DFT results

## InGaZnO4 (amorphous, quench rate = 270 K/ps), In atom (bonded to 5 O; 3.88 Å from the defect) at an O vacancy (charge +2; the missing O was bonded to 3 In; nearest metals In at 2.3 Å, In at 2.5 Å, In at 2.7 Å, In at 3.2 Å and Ga at 3.5 Å)
DFT (r2SCAN) results
remark: such values missed their lab check, which had only other elements; a learned potential made the glass; the sign means little, as η is near 1
¹¹⁵In NMR quadrupolar coupling parameter C_Q: -126 MHz
electric field gradient asymmetry parameter: 0.94